Simulation summary

HSE06 gives BeMgCs2As2 (space group Ibam) a computed band-gap energy of 1.5 eV.
HSE06 predicts that Mg30HgZnSe32 (space group Pm-3m) has a computed band-gap energy of 1.7 eV.